- chalcopyrite-type CuFeSe2: Boltzmann equation in r2SCAN off-diagonal share of the lattice thermal conductivity at room temperature from r2SCAN Boltzmann transport 1.00 %, average frequency-normalised phonon broadening at room temperature at the r2SCAN level 1.9 %